Computed values

the intermediate in the aqueous cleavage of the Zn-Te bond of Zn(OH)(H2O)2-TeH (a cluster model of ZnTe) by H3PO4, 3 further explicit waters, etchant at 1 mol/L, a path on which the metal first binds the new group; at this point: with the bond whole and a new group other than water on the metal by ωB97M-V/SMD//B3LYP-D4 → Wiberg bond index (WBI) for the Zn-Te bond to the departing group 0.45, net atomic charge of the zinc centre from intrinsic atomic orbitals 1.43 e, net atomic charge of the leaving Te from IAO population analysis -0.66 e